| Compound | Space group | Case | Method | Remark | Result |
|---|---|---|---|---|---|
| diamond-cubic Ge | Fd-3m | single vacancy (V_Ge), at the measured lattice, charge 0 | DFT-r2SCAN | the ground state's spin is unsure | Bader atomic charge at a single Ge site (distance to defect centre: 2.0 Å) 0.03 e; average partial charge from Bader analysis of 3 germanium atoms 2.1 Å away from the defect center 0.05 e; average partial charge from Bader analysis of 12 germanium atoms 3.9 Å away from the defect center -0.01 e; Bader atomic charge at a single Ge site (distance to defect centre: 4.7 Å) -0.01 e |
| BAs | F-43m | substitutional Ge solute on the B site at a coherent (111) twin boundary, a rotation twin, charge +1 | r2SCAN (VASP) | - | Bader charge on Ge at the site closest to the fault plane 0.4 e; closest germanium–arsenic contact at the position nearest the plane of the fault 2.319 Å; distance of the Ge atom from its nominal position when occupying the site nearest the fault plane 0.01 Å; Bader charge of Ge far from the fault 0.4 e; smallest germanium–arsenic separation well away from the fault 2.317 Å; off-center displacement of Ge far from the fault 0.01 Å |
| H/Si0.5Ge0.5(100)-(2×1) with two H per dimer, one on each atom | - | surface Ge atom (bonded to H and 2 Ge, and to Sn of the adsorbate; 0.1 Å above the adsorbate-free surface's top heavy atom) beside reacted Sn(NMe2)4 (split into C6H18N3Sn (on Ge) and C2H6N (on Si)), coverage 0.82 per nm² | r2SCAN on r2SCAN+rVV10 geometries | one random arrangement of the alloy; other products may be lower | ground-state Bader charge of Ge 0.17 e; Bader charge on core-ionised Ge, counting the hole's positive charge -0.06 e |
| an extra Ge atom in amorphous Ta36Si14N50 | - | relaxed from the largest voids, mean over sites | DFT-r2SCAN | a learned potential made the glass | Ge Bader charge in the transition state for the lowest-barrier migration hop -0.15 e; volume assigned to germanium by Bader partitioning at the transition state of the lowest-activation-energy hop 17.9 Å3; on-site magnetic moment of germanium at the saddle point of the lowest-activation-energy hop 0.0 μ_B; minimum Ge–neighbour separation at the saddle point of the most facile hop 2.11 Å |
| bare (100)-oriented silicon surface with asymmetric dimers in a primitive (2×2) pattern | - | Ge atom (in GeH3; bonded to 3 H, and to Si of the surface) of reacted GeH4 (split into GeH3 (on Si) and H (on Si)), coverage 0.85 per nm² | r2SCAN on r2SCAN+rVV10 geometries | other products may be lower | ground-state Bader charge of Ge 0.83 e; Bader charge on core-ionised Ge, counting the hole's positive charge 0.59 e; Bader electron gain ΔN of the adsorbate in response to core ionization (overestimates the transferred charge) 0.71 |
| 4H-SiC | P63mc | Ge on Si's site next to a vacancy of C, 4H polytype, charge +2, on the C site with 4 Si at 1.89 Å and the Si site with 4 C at 1.89 to 1.90 Å, atom: Ge with 3 C at 1.95 to 1.96 Å, part of the defect | DFT-r2SCAN | the vacancy's electrons may be shared out unevenly | ground-state Bader charge of Ge 1.04 e |
| monoclinic ZrO2 | P21/c | F on O's site next to Ge on Zr's site, charge +1, on the O site with 3 Zr at 2.05 to 2.16 Å, atom: Ge with 5 O at 1.83 to 1.93 Å and 1 F at 2.39 Å, part of the defect | DFT-r2SCAN | - | ground-state Bader charge of Ge 2.48 e |
| Ru-Al compound RuAl | Pm-3m | substitutional Ge on the Al sublattice at an anti-phase boundary on (112), with a shift of 1/2[11-1], after sliding sideways from the ideal structure | DFT-r2SCAN | - | Bader charge on Ge at the site closest to the fault plane -0.13 e; d_min(Ge–X) at the site nearest the fault plane, X = any neighboring atom 2.46 Å; Bader charge of Ge far from the fault 0.24 e; nearest-neighbor distance of Ge far from the fault 2.554 Å; relaxation volume far from the fault 0.1 Å3 |
| rutile GeO2 | - | arsenic replacing germanium adjacent to a vacancy on the oxygen sublattice (As_Ge–V_O), charge +1, atom: Ge with 5 O at 1.79 to 1.89 Å, 2.1 Å from the defect | DFT-r2SCAN | - | ground-state Bader charge of Ge 2.47 e; change in Ge Bader charge relative to the perfect crystal -0.11 e |
| additional germanium atom in the amorphous Al2O3 matrix | - | charge +3, mean over cells' lowest sites | DFT-r2SCAN | a learned potential made the glass | net Bader charge of Ge 1.86 e; net spin magnetization 1 μ_B |
| (101) surface of α-cristobalite SiO2 with a single-silanol density of 4.9 nm⁻² | - | Ge atom (in F3Ge; bonded to 3 F, and to O of the surface) of reacted GeF4 (split into F3GeHO (with OH from the slab, with no bond to the surface) and F (on Si)), coverage 0.61 per nm² | r2SCAN on r2SCAN+rVV10 geometries | other products may be lower | ground-state Bader charge of Ge 2.63 e; Bader charge on core-ionised Ge, counting the hole's positive charge 3.00 e; Bader electron gain ΔN of the adsorbate in response to core ionization (overestimates the transferred charge) 0.25 |
| Cu-Al compound CuAl2 | I4/mcm | vacancy-mediated germanium diffusion, on Al's site, paired with a vacancy of Al | DFT-r2SCAN | - | Bader atomic charge of germanium in the transition-state configuration -1.04 e; Ge magnetic moment at the saddle point 0.0 μ_B; V_rel (saddle point) 1.6 Å3; closest Ge-Cu contact in the saddle-point configuration 2.33 Å; closest Ge-Al contact in the saddle-point configuration 2.50 Å |
| additional germanium atom in the amorphous Si3N4 matrix | - | charge +4, mean over cells' lowest sites | DFT-r2SCAN | a learned potential made the glass; the guest binds to a flaw of the glass in some cells | net Bader charge of Ge 2.10 e; net spin magnetization 0 μ_B |
| wurtzite AlN | - | germanium replacing aluminum (Ge_Al), charge -1, atom: Ge with 3 N at 2.02 Å, part of the defect | DFT-r2SCAN | - | ground-state Bader charge of Ge 1.00 e |